Computed values

1. NaTaMoO6 (R3): an independent-particle absorption spectrum (r2SCAN, shifted to G0W0's gap) birefringence value (Δn) at λ = 285 nm 0.270, real part of the complex refractive index at 285 nm 3.04, computed optical absorption edge minus bandgap 0.11 eV